Simulation summary

## TiO2-B, -1.2% (010) biaxial strain
DFT (PBEsol) results
conduction-band effective mass: 2.21 m_0
experimental value: unstrained TiO2 (anatase, I41/amd): electron mass = 1 m_e (single crystal)

## monoclinic YScTa2O8 (P2), +1.6% [010] uniaxial strain, lateral dimensions fixed
DFT (PBEsol) results
remark: doubtful
conduction-band effective mass: 1.89 m_0